According to a relaxation time of 10 fs in r2SCAN, 2H-zinc monosulfide (temperature: 900, doping: 20) has a (S²σ)_max for electron doping (CRTA, τ = 10 fs, T = 900 K) of 8.8 μW/(cm K²) and a p-type PF_max (900 K, τ = 10 fs) of 60.0 μW/(cm K²).